Compound	Case	Functional	Remark	Smallest bonded Ni–Si distance [Å]	max. Ni-Si bond distance [Å]	Bond length between surface Ni and adsorbate Ti [Å]
bare NiSi(010), in the setting Pnma, whose b is the shortest axis	surface Ni atom (bonded to 5 Si, and to Ti of the adsorbate; 0.1 Å below the adsorbate-free surface's top heavy atom) beside reacted TiBr4 (split into Br3Ti (on Ni and Si) and Br (on Si)), coverage 0.89 per nm²	r2SCAN+rVV10	the thin slab distorts; the surface is metastable, as it has a lower form; other products may be lower	2.30	2.57	2.41